First-principles data

Crystal; Theory; Result
cubic PbTiO₃ (100)/cubic KMgH₃ (100); r²SCAN+rVV10; shortest film–substrate distance 1.88 Å
cubic V (110)/orthorhombic Mg₂SiO₄ (100); r²SCAN+rVV10; "shortest film–substrate distance 2.14 Å; interfacial dipole 3.02 eV"
Fm-3m YH2(111) on P21/c Ba3P14(10-1); r²SCAN+rVV10; "shortest film–substrate distance 2.64 Å; interfacial dipole -0.36 eV"
orthorhombic FeAl₆ (001)/hexagonal MoTe₂ (0001); r²SCAN+rVV10; "shortest film–substrate distance 2.77 Å; interfacial dipole 0.14 eV"
hexagonal Zr (10-10)/tetragonal ZnSb₂O₆ (101); r²SCAN+rVV10; "shortest film–substrate distance 1.97 Å; interfacial dipole -1.95 eV"
orthorhombic NiGe (001)/cubic BaO (100); r²SCAN+rVV10; "shortest film–substrate distance 1.83 Å; interfacial dipole 2.86 eV"
hexagonal AlB₂ (0001)/rhombohedral ZnTiO₃ (0001); r²SCAN+rVV10; "shortest film–substrate distance 1.88 Å; interfacial dipole 1.17 eV"
monoclinic Pd₅B₂ (11-1)/cubic RbBr (100); r²SCAN+rVV10; "shortest film–substrate distance 2.60 Å; interfacial dipole 1.72 eV"
tetragonal MnGa (001)/cubic AlAs (110); r²SCAN+rVV10; shortest film–substrate distance 2.42 Å
hexagonal MoP (0001)/monoclinic Y₂MoO₆ (110); r²SCAN+rVV10; "shortest film–substrate distance 2.03 Å; interfacial dipole -0.76 eV"
P4/mmm NbRu(101) on I-42m Cu2ZnGeS4(001); r²SCAN+rVV10; "shortest film–substrate distance 2.31 Å; interfacial dipole -0.16 eV"
tetragonal IrO₂ (100)/SiO₂ (101) [I-42d]; r²SCAN+rVV10; shortest film–substrate distance 1.63 Å
hexagonal HfB₂ (10-11)/cubic GaSb (110); r²SCAN+rVV10; "shortest film–substrate distance 2.10 Å; interfacial dipole 0.06 eV"
tetragonal Ta₂Ni (101)/trigonal SrMg₂N₂ (0001); r²SCAN+rVV10; "shortest film–substrate distance 1.92 Å; interfacial dipole 2.58 eV"
cubic LaRh₂ (110)/tetragonal AgInTe₂ (110); r²SCAN+rVV10; "shortest film–substrate distance 2.61 Å; interfacial dipole -0.76 eV"
hexagonal V₂GaC (0001)/rhombohedral Al₄C₃ (0001); r²SCAN+rVV10; "shortest film–substrate distance 2.46 Å; interfacial dipole 2.25 eV"
I4/mcm Nb5Si3(110) on P42/mnm MgF2(100); r²SCAN+rVV10; "shortest film–substrate distance 2.15 Å; interfacial dipole -0.25 eV"
tetragonal HfH₂ (112)/tetragonal InGaP₂ (100) [zincblende (110)]; r²SCAN+rVV10; "shortest film–substrate distance 2.48 Å; interfacial dipole -1.66 eV"
P63/mmc Ta2AlC(0001) on I222 Ag2BaSnS4(010); r²SCAN+rVV10; "shortest film–substrate distance 2.47 Å; interfacial dipole 0.14 eV"
cubic ThRh₃ (100)/tetragonal InGaSb₂ (001) [zincblende (100)]; r²SCAN+rVV10; "shortest film–substrate distance 2.40 Å; interfacial dipole 0.59 eV"
rhombohedral Ni₃Se₂ (10-11)/monoclinic AlNbO₄ (001); r²SCAN+rVV10; "shortest film–substrate distance 2.10 Å; interfacial dipole 0.64 eV"
tetragonal FePd (100)/rhombohedral Bi₂Se₃ (0001); r²SCAN+rVV10; "shortest film–substrate distance 2.42 Å; interfacial dipole -1.41 eV"
tetragonal Mo₃B₂ (100)/orthorhombic Rh₂S₃ (100); r²SCAN+rVV10; "shortest film–substrate distance 1.97 Å; interfacial dipole -0.45 eV"
cubic Au (110)/orthorhombic YScO₃ (001); r²SCAN+rVV10; "shortest film–substrate distance 2.17 Å; interfacial dipole 0.38 eV"